First-principles data

r²SCAN predicts that a neutral Sn vacancy (site 3 of 3) in Sn5Ge11 in P-4m2 (32-atom cell, Sn-rich) (remark: doubtful) has a defect formation energy of 1.9 eV.
r²SCAN predicts that a neutral Al vacancy (site 1 of 5) in Al5InSb6 in P3m1 (48 atoms per supercell, pure elements as reference) (remark: doubtful) has a defect formation energy of 2.7 eV.
HSE06 gives a neutral N vacancy (site 2 of 3) in In4N3P in P3m1 (32 atoms per supercell, pure elements as reference) (remark: doubtful: it includes the strain energy of another functional's geometry) a defect formation energy of 1.5 eV.
HSE06 predicts that a neutral P antisite on the Al site (site 2 of 3) in Al3GaPSb3 in R3m (32 atoms per supercell, pure elements as reference) (remark: doubtful: it includes the strain energy of another functional's geometry) has a defect formation energy of 2.2 eV.
LDA gives a neutral Ta antisite on the Ru site (next to 2 Ta and 6 Ti) in Ru6TaTi5 in Immm (24 atoms per supercell, pure elements as reference) (remark: doubtful: it includes the strain energy of another functional's geometry) a defect formation energy of 1.1 eV.
LDA predicts that a neutral Hf vacancy in Hf2RuGe2 in P4/mbm (30-atom cell, from the pure elements) (remark: doubtful: it includes the strain energy of another functional's geometry) has a defect formation energy of 3.1 eV.
PBEsol predicts that a neutral C vacancy (site 1 of 5) in C5Ti3WZr in R3m (40 atoms per supercell, pure elements as reference) has a defect formation energy of 0.8 eV.
r²SCAN+rVV10 gives a neutral O vacancy (site 3 of 3) in Ruddlesden-Popper Mn2O7Sr3 (48 atoms per supercell, pure elements as reference) (remark: not the ground state; doubtful: it includes the strain energy of another functional's geometry) a defect formation energy of 2.5 eV.